DFT results

Task: estimate the PET-OMat-S (machine-learned potential) result for MgCdS2 [Pmmn].
Answer: volume per atom 19.4 Å³/atom

Task: estimate the r²SCAN result for a Ca-for-Zn substitution in ZnO (1-in-18 replacement).
Answer: lattice parameter a 3.268 angstrom, c 5.252 angstrom, average distance from the impurity site to the 4 nearest atoms 2.199 angstrom and relative change in volume per atom 2.169 %

Q: What does LDA give for a neutral Mg-on-La antisite (site 5 of 5) in MgLa14Bi [P4/mmm] (32-atom cell, from the pure elements) (remark: doubtful: it includes the strain energy of another functional's geometry)?
A: The ΔE_f is 0.29 eV.

Q: What does rSCAN give for an Al₃AsSb₂(101̄0) slab [P6₃mc] (film thickness 7.3 Å)?
A: The electron affinity (EA) is 3.92 eV.

Q: What does r2SCAN+SOC give for SrPt6Ga4 [P-6m2]?
A: The average DOS within approximately ±0.4 eV of the Fermi level is 0.351 states/eV per atom.

Task: estimate the MS1 result for a Nb-for-Mo substitution in Ti₃MoRuCo [P4mm] (1-in-4 replacement).
Answer: average DOS within approximately ±0.4 eV of the Fermi level 0.769 states/eV per atom

Task: estimate the MACE-MPA-0 (machine-learned potential) result for Ti₄Fe [I4/m] (remark: without LO-TO splitting).
Answer: highest-frequency Γ mode without LO–TO splitting 227 cm⁻¹

Task: estimate the LDA result for Sc₃In₂Se₆ [C2/m].
Answer: average DOS within approximately ±0.4 eV of the Fermi level 0.259 states/eV per atom

Task: estimate the r²SCAN result for a W-for-Hf substitution (site 1 of 4) in TiHf₄NbC₆ [P3m1] (1-in-16 replacement).
Answer: average DOS within approximately ±0.4 eV of the Fermi level 0.198 states/eV per atom

Q: What does SevenNet-0 (machine-learned potential) give for a Ti₂W(010) slab [P2₁/m] (film thickness 8.9 Å)?
A: The γ_surf is 2.32 J/m².

Q: What does GGA-PBEsol give for YGe [C2/c]?
A: The average DOS within approximately ±0.4 eV of the Fermi level is 0.604 states/eV per atom.

Q: What does LDA give for a Sb-for-Ge substitution (next to 1 S) in ordered Sn₀.₂₅Ge₀.₇₅S₀.₅Te₀.₅ [Pm] (1-in-12 replacement) (remark: doubtful: it includes the strain energy of another functional's geometry)?
A: The substitutional energy is 0.53 eV.